Computed values

As measured, SiC (P63mc) has a formation enthalpy of -65.2 kJ/mol (6H, 298 K). When 6H-SiC [P63mc] (started as P63mc) is calculated with DFT (LDA) (remark: doubtful: it includes the strain energy of another functional's geometry), the E_f is -0.29 eV/atom.
We ran DFT (r2SCAN) on SnRb₄O₄ [P1̄, #2] (remark: doubtful: it includes the strain energy of another functional's geometry) and found that its E_f is -1.62 eV/atom.
When MoWGe₂Si₂ [Cm, #8] is calculated with DFT-PBEsol, the E_f is -0.31 eV/atom.
When Li₆NBr₃ [Fm3̄m, #225] is calculated with PET-OMat-S (machine-learned potential), the E_f is -1.14 eV/atom.